Computed values

Stillinger-Weber (force field) gives Cd5S2Se2Te in I-4m2 a bulk modulus B of 53 GPa.
MEAM (force field) gives B2 NiAl in Pm-3m a bulk modulus B of 159 GPa. Measurements on it find a bulk modulus of 166 GPa.